{"compound": "CrS2Se2W", "space_group": "P3m1, no. 156", "system": "(0001) biaxial strain, ε = -3%", "method": "PBE+D3(BJ)", "out-of-plane strain ε⊥ for the (0001) orientation [%]": 1.177}
{"compound": "CInV2", "space_group": "P63/mmc, no. 194", "system": "(0001) biaxial strain, ε = -3%", "method": "DFT-r2SCAN", "out-of-plane strain ε⊥ for the (0001) orientation [%]": 2.075}
{"compound": "BiLi2NbO6", "space_group": "R-3, no. 148", "system": "(0001) biaxial strain, ε = +1%", "method": "DFT-PBE", "out-of-plane strain ε⊥ for the (0001) orientation [%]": -0.893}
{"compound": "SnSi7C8", "space_group": "R3m", "system": "+3% biaxial strain in the (0001) plane", "method": "DFT-PBE", "out-of-plane strain ε⊥ for the (0001) orientation [%]": -0.615}